{"compound": "elemental silicon", "space_group": "Fd-3m", "system": "intrinsic stacking fault on (111), εxx = εyy = +2% with x and y in the plane, one per 44 Å in a periodic cell", "method": "r2SCAN", "remark": "not checked against measurements; a shift away from the gap comes only from the repetition", "calculated band-gap shrinkage [eV]": -0.011, "VBM shift relative to the perfect crystal [eV]": -0.011, "CBM shift relative to the perfect crystal [eV]": -0.001}
{"compound": "amorphous In-Zn oxide (In:Zn = 1:1)", "system": "O atom (neighbours Zn at 2.00 Å (which has 4 O), Zn at 2.02 Å (4 O), Zn at 2.09 Å (4 O), In at 2.20 Å (6 O); 3.44 Å from the defect) at an O vacancy (charge 0; the missing O was bonded to 1 In and 3 Zn; nearest metals In at 1.7 Å, Zn at 1.7 Å, Zn at 1.7 Å, Zn at 2.6 Å and Zn at 3.3 Å), 1 eV broadening, energy scale calibrated to ZnO's measured peak", "method": "r2SCAN with a full core hole", "remark": "such values missed their lab check; a learned potential made the glass", "O K-edge absorption onset at a cross section of 0.25 Mb [eV]": 531.60, "normalized first moment of the O K-edge XAS spectrum over 528–548 eV [eV]": 538.25, "1st peak energy in O K-XANES (of 3 peaks) [eV]": 533.1, "energy position of oxygen K-edge XANES peak 2 of 3 [eV]": 535.2, "oxygen K-edge NEXAFS peak position (3rd peak out of 3) [eV]": 538.1}
{"compound": "a-InGaZnO₄ (cooling rate 270 K/ps)", "system": "Zn atom (bonded to 4 O; 3.58 Å from the defect) at an O vacancy (charge +2; the missing O was bonded to 1 In, 1 Ga and 1 Zn; nearest metals Zn at 1.7 Å, In at 2.1 Å, Ga at 2.9 Å, Zn at 3.2 Å and Zn at 3.5 Å)", "method": "HSE06 on r2SCAN geometries", "remark": "such values missed their lab check; a learned potential made the glass; includes a lasting rearrangement of the glass", "⁶⁷Zn quadrupolar coupling constant C_Q [MHz]": -19.7}
{"compound": "a free-standing (010) film of 6 cation layers cut from polar orthorhombic (Pca21) HfO2", "system": "polar axis c, with 1 × (O replaced by 2 Cl) on each face per 26 Å² cell", "method": "LDA on r2SCAN+rVV10 geometries", "remark": "not checked against measurements", "surface energy γ (mean of both faces, relative to the crystal and free HCl and H2O at 0 K) [J/m²]": 1.08, "relative energy (references: monoclinic P21/c bulk, free HCl and free H₂O, 0 K) [meV per cation]": 343.7, "ΔE_bulk of the parent phase relative to the m-phase (P21/c) [meV per cation]": 48.6, "energy of the exchange reaction between the bare film and HCl, evolving H₂O, per O replaced by 2 Cl (negative if exothermic) [eV]": -1.730, "magnitude of the vacuum potential step across the slab [eV]": 0.00}
{"compound": "O-loss channel forming CrBr⁻ in DEA to gaseous CrOBr", "method": "B2GP-PLYP-D3(BJ)//ωB97X-D3(BJ)", "remark": "not checked against measurements; spin-contaminated; a ground state's spin is unsure", "0 K thermochemical limit for the reaction [eV]": 3.30}
{"compound": "amorphous Ga-Zn-O with Ga:Zn = 5:1", "system": "Ga atom (neighbours O at 1.80, 1.85 and 1.89 Å; nearest metal Ga at 2.59 Å; 1.95 Å from the defect) with the most spin in its sphere at an O vacancy holding one H (charge 0; as H on metal; the missing O was bonded to 3 Ga; nearest metals Ga at 1.9 Å, Ga at 1.9 Å, Ga at 2.0 Å, Ga at 3.6 Å and Zn at 3.7 Å)", "method": "HSE06 on r2SCAN geometries", "remark": "not checked against measurements; a learned potential made the glass; this method's Ga and In couplings were 30 to 70% too small in two measured radicals; the isotropic part lacks core polarization; this form is never the stable one in HSE06", "⁶⁹Ga isotropic hyperfine coupling constant [MHz]": 1260, "smallest-magnitude principal component of the ⁶⁹Ga HFC tensor [MHz]": 1201, "principal ⁶⁹Ga hyperfine coupling constant of intermediate magnitude [MHz]": 1204, "largest-magnitude principal value of the ⁶⁹Ga hyperfine tensor [MHz]": 1374}
{"compound": "substitutional Bi on the P site in freestanding single-layer black phosphorus", "method": "HSE06", "remark": "not checked against measurements", "formation energy when neutral (from solid Bi and black P) [eV]": 0.61, "formation energy when neutral (with P from the monolayer itself and the rest from the elements) [eV]": 0.62}
{"compound": "atomic H adsorbed on Si-terminated CoSi2(111) precovered with 4.0 (Cp) per nm²", "system": "A = 1.49 nm²", "method": "RPBE//rev-vdW-DF2", "remark": "the same calculation in rev-vdW-DF2 missed its lab check on clean surfaces; the clean surface's cell may differ in width", "change in adsorbate binding energy from the clean surface (positive = weakened, negative = strengthened) [eV]": -0.06}
{"compound": "densified amorphous SiO2", "system": "one CO molecule, at one cell's lowest site, centred 2.78 Å from the nearest atom of the undisturbed glass, closest contact C to O 2.68 Å, at rest", "method": "r2SCAN+rVV10", "remark": "the glass is a bond-switching model", "Bader charge q_mol of the molecule [e]": -0.02, "bond length of the molecule [Å]": 1.136, "maximum atomic displacement of the glass [Å]": 0.18, "glass strain energy [eV]": 0.08}
{"compound": "reaction Co(acac)2* + H* → Co(acac)* + Hacac* on Co/Si-terminated CoSi(100)", "system": "Hacac: acetylacetone (enol), acac: acetylacetonate", "method": "r2SCAN+rVV10//rev-vdW-DF2", "remark": "the same calculation in rev-vdW-DF2 missed its lab check; DFT didn't follow the whole path; the slab's lower magnetic state isn't used", "reaction barrier referenced to the separately adsorbed reactants [eV]": 1.66}
{"compound": "wurtzite AlN doped with 33.3% In on the cation sites", "system": "(0001)-oriented film at -3% biaxial strain, single Al₃₂In₁₆N₄₈ special quasirandom structure, lowest unconstrained polarization-switching path found for 48 formula units", "method": "LDA", "remark": "not checked against measurements", "energy barrier to polarisation reversal, ΔEb [meV per formula unit]": 105.4}
{"compound": "aqueous equilibrium [AsO2(OH)2]⁻ + H3PO4 ⇌ [As(HPO4)(OH)4]⁻", "system": "ligand, in any protonation state: phosphate", "method": "r2SCAN-D4/SMD//B3LYP-D4 with 12 explicit outer waters", "remark": "not checked against measurements, and ωB97M-V/SMD's mean absolute error on binding constants is 1.8 log units", "decimal logarithm of the equilibrium constant K at 25 °C": -8.3}